Calculated properties

F adatom on Al(110) by r2SCAN+rVV10 (remark: not checked against measurements) => atomic adsorption energy with respect to the isolated atom (negative means binding) -5.553 eV